With PBEsol + defect scattering theory, we obtain for a phosphorus-for-aluminum substitution (P_Al) in Al₂Cu in I4/mcm (remark: not checked against measurements; another form has nearly the same energy) a direction-averaged residual resistivity per atomic percent in the dilute limit of 4.67 μΩ cm per at.%.